Computed values

Crystal, Symmetry, System, Method, Remark, Result, experimental value
TiGe2O6, "C222, orthorhombic", in the SnGe2O6 lattice, DFT-LDA, -, calculated smallest direct gap 3.989 eV, -
Sr2CdGeO5, "Pmm2, orthorhombic", -, MACE-MPA-0 (machine-learned potential), -, formation energy -2.03 eV/atom, -
In3Se2S, -, "sheet, +0.5% biaxial strain in its plane", PBEsol+D3(BJ), doubtful, electron affinity 4.51 eV, -
zirconium diantimonide (ZrSb2), "Fddd, orthorhombic", "biaxial ε_∥ = -2.25%, (100) plane", DFT (PBE), -, calculated band gap 0.00 eV, -
ordered Sc0.5Al0.5N, "P3m1, trigonal", -, PET-OMat-S (machine-learned potential), -, formation energy -1.50 eV/atom, -
AlBNP, "P3m1, trigonal", "biaxial ε_∥ = -2%, (0001) plane", DFT (PBEsol), without LO-TO splitting, highest zone-center phonon frequency 873 cm-1, -
molybdenum mononitride (MoN), "P63/mmc, hexagonal", -1.5% uniaxial strain parallel to [0001], DFT (PBE), -, lattice constant a 2.872 Å; lattice constant c 11.24 Å; density 9.098 g/cm³; mean distance to the nearest neighbour 2.159 Å; shortest distance from N to its first shell of neighbours 2.144 Å; longest distance from N to its first shell of neighbours 2.203 Å, unstrained MoN (hexagonal): density 9.2 g/cm³ (298 K)
WMoSeTe3, "P3m1, trigonal", "ε_biax = +2.4% in the (0001) plane, all other strains zero", DFT-LDA, -, calculated band gap 0.26 eV, -